Calculated properties

KNa4Cl5 in Immm / HSE06 hybrid DFT / cell volume per atom: 24.6 Å³/atom
tetragonal MgTiN₂ in #122 / DFT (PBEsol) / VRH shear modulus G: 59.04 GPa / isotropic Young's modulus in the Voigt–Reuss–Hill (VRH) scheme: 156.2 GPa / elastic modulus C11: 203.1 GPa / elastic modulus C12: 111.5 GPa / elastic modulus C13: 127.1 GPa
cubic TiBi in #198, using the ZrBi cell parameters / DFT (PBEsol) / polycrystalline Poisson's ratio ν (Hill average): 0.298 / polycrystalline P-wave velocity: 3.079 km/s / polycrystalline transverse sound velocity: 1.653 km/s / Debye temperature from elastic wave velocities: 191.1 K
orthorhombic Ti₃Mo in #63 / DFT-LDA (remark: doubtful: the average over energy may be far from the value at the Fermi level itself, and can even change the other way) / N(E) within ~0.2 eV of E_F: 1.466 states/eV per atom
MnSeSN3Cl2 in P-1 / rev-vdW-DF2 / E_form: -0.06 eV per atom
Sn2MnSe3S3 in Cm / rVV10 / bulk modulus B: 35 GPa
monoclinic Cs₃KAg₂Sb₂ in #6 / DFT-LDA (remark: doubtful) / conduction-band effective mass: 0.37 m_e
orthorhombic Fe₄Co₃PdB₄ in #38 / rSCAN / N(E) within ~0.4 eV of E_F: 0.519 states/eV per atom / spin polarisation of the electronic states near the Fermi level: -51.67 % / highest spin moment of any atom: 2.589 μB